{"formula": "monoclinic HfO2", "case": "W_Hf, charge -2, spin 1, about C1 symmetry, nucleus: Hf with 7 O at 2.04 to 2.32 Å, 2.87 Å from the atom with the most spin", "xc": "r²SCAN on HSE06 geometries", "remark": "hardly checked against measurements for such a metal; this charge is never the stable one; the isotropic part lacks core polarization", "isotropic ¹⁷⁷Hf hyperfine coupling a [MHz]": -17.6, "axial ¹⁷⁷Hf hyperfine coupling b (A∥ = a + 2b) [MHz]": -0.78}
{"formula": "ordered Hf0.5Zr0.5O2", "sg": "Pc", "case": "La_Hf, polar orthorhombic phase, Hf and Zr in alternate (001) planes, charge +1, spin 1, about C1 symmetry, nucleus: Hf with 7 O at 2.02 to 2.25 Å, 7.2 Å from the atom with the most spin", "xc": "r²SCAN on HSE06 geometries", "remark": "a lower, rearranged state exists; the defect's images may have set the spin's place; the isotropic part lacks core polarization", "isotropic ¹⁷⁷Hf hyperfine coupling a [MHz]": -10.8, "axial ¹⁷⁷Hf hyperfine coupling b (A∥ = a + 2b) [MHz]": -0.41}
{"formula": "zircon-type HfSiO4", "case": "V_O-H_i pair, charge -2, spin 1/2, about C1 symmetry, nucleus: Hf with 1 H at 1.86 Å and 6 O at 2.20 to 2.64 Å, with the most spin", "xc": "r²SCAN on HSE06 geometries", "remark": "hardly checked against measurements for such a metal; the orbital term is left out, and may be large; the isotropic part lacks core polarization", "isotropic ¹⁷⁷Hf hyperfine coupling a [MHz]": -38.0, "axial ¹⁷⁷Hf hyperfine coupling b (A∥ = a + 2b) [MHz]": -7.82}